DFT (r2SCAN) gives In substituting for Zn in ordered Mg₀.₅Zn₀.₅Se [R3̄m] (1/7 substitution) an a-axis lattice constant of 3.844 Å, a cell length c of 18.85 Å, an avg. dopant–NN distance (6 neighbors) of 2.770 Å and a volumetric strain based on volume per atom of 2.338 %.

DFT (r2SCAN) predicts that Zn substituting for Pd in La₃Pd₃As₄ [I4̄3d] (x_Zn = 16.7%) has an a-axis lattice constant of 9.643 Å, an avg. dopant–NN distance (8 neighbors) of 2.806 Å and a volumetric strain based on volume per atom of 0.129 %.

DFT-PBE predicts that MgGeP₂ (magnesium germanium diphosphide) [I4̄2d] has an a-axis lattice constant of 5.801 Å and a cell length c of 10.76 Å.

DFT-PBEsol predicts that I substituting for S in ordered GeS₀.₅Te₀.₅ [Cm] (8.33% I-doped, biaxial ε∥ = -2% in (100) (parent hex. {0001})) has an a-axis lattice constant of 7.425 Å, a lattice parameter b of 3.902 Å, a cell length c of 6.664 Å, an avg. dopant–NN distance (3 neighbors) of 2.937 Å and a volumetric strain based on volume per atom of 2.455 %.

DFT-PBEsol predicts that ordered CuGa₀.₅In₀.₅O₂ [P3̄m1] has an a-axis lattice constant of 3.137 Å and a cell length c of 11.54 Å.

DFT-PBEsol predicts that ordered InAs₀.₅P₀.₅ [P4̄m2] has an a-axis lattice constant of 4.227 Å and a cell length c of 5.985 Å.

DFT-PBE predicts that C substituting for P in ordered InP₀.₅Sb₀.₅ [R3m] (x_C = 14.3%) has an a-axis lattice constant of 4.363 Å, a cell length c of 21.97 Å, an avg. dopant–NN distance (4 neighbors) of 2.269 Å and a volumetric strain based on volume per atom of -3.560 %.

DFT-PBEsol gives Ti (titanium) [P6/mmm] an a-axis lattice constant of 4.515 Å and a cell length c of 2.799 Å. As measured, it has a = 4.625, c = 2.813 Å (ω).

DFT-PBEsol predicts that Li substituting for Pd (11-fold site) in Pd6GeSi2 [P31m] (1 in 18) has an a-axis lattice constant of 6.564 Å, a cell length c of 3.413 Å, an avg. dopant–NN distance (11 neighbors) of 2.780 Å and a volumetric strain based on volume per atom of -0.104 %.

DFT-PBE predicts that ordered Hf₀.₇₅Ti₀.₂₅O₂ [P4̄3m] has an a-axis lattice constant of 5.074 Å.

PBE+D3(BJ) gives As substituting for S in WSSe [P3̄m1] (+1.5% biaxial strain in the (0001) plane (indexed on the ordered cell), 1 in 8) an a-axis lattice constant of 3.264 Å, a cell length c of 12.33 Å, an avg. dopant–NN distance (3 neighbors) of 2.536 Å and a volumetric strain based on volume per atom of -0.602 %.

DFT-PBE predicts that Ga substituting for Al (site 2 of 3) in ReAl₆ [Cmcm] (1/24 substitution) has an a-axis lattice constant of 7.637 Å, a lattice parameter b of 6.628 Å, a cell length c of 9.061 Å, an avg. dopant–NN distance (11 neighbors) of 2.836 Å and a volumetric strain based on volume per atom of 0.050 %.

DFT-PBEsol predicts that Zr substituting for Gd in GdO (gadolinium(II) oxide) [F4̄3m] (1/16 substitution) has an a-axis lattice constant of 5.292 Å, an avg. dopant–NN distance (4 neighbors) of 2.070 Å and a volumetric strain based on volume per atom of -1.184 %.

DFT-PBE gives Fe₃Co₂ [R3̄m] an a-axis lattice constant of 4.023 Å, a cell length c of 12.30 Å, a mass per unit volume of 8.247 g/cm³, an average nearest-neighbor distance ⟨dNN⟩ of 2.449 Å and a closest atom–atom distance of 2.445 Å.

r2SCAN+D3(BJ) gives Br substituting for Se in ordered MoSSe₀.₅Te₀.₅ [P3m1] (1/4 substitution) an a-axis lattice constant of 3.300 Å, a cell length c of 12.97 Å, an avg. dopant–NN distance (3 neighbors) of 2.660 Å and a volumetric strain based on volume per atom of 0.744 %.

PBE+D3(BJ) gives ZrTe2 [C2/m] an a-axis lattice constant of 6.713 Å, a lattice parameter b of 3.875 Å, a cell length c of 6.545 Å, a mass per unit volume of 6.758 g/cm³, an average nearest-neighbor distance ⟨dNN⟩ of 2.887 Å and a Zr–neighbour distance averaged over the 6 closest atoms of 2.888 Å. Experimentally, ZrTe2 (P-3m1) has a density of 6.38 g/cm³.